Task: estimate the PET-OMAD-S (machine-learned potential) result for orthorhombic MgCdZn2Se4 [Pmm2, #25].
Answer: formation energy -0.77 eV per atom

Task: estimate the GGA-PBEsol result for orthorhombic Mn4Fe2Pb3Ge3 [Pmma, #51] ((2,2) superlattice).
Answer: formation energy 0.13 eV per atom

Task: estimate the r²SCAN result for Ti2Pt2CuPdAu2 [P-4m2] (2 + 2 superlattice).
Answer: formation energy -0.58 eV per atom

Task: estimate the RPA@PBEsol result for tetragonal FeRuAl2 [P4/mmm, #123] (remark: doubtful: it includes the strain energy of another functional's geometry).
Answer: formation energy -0.46 eV per atom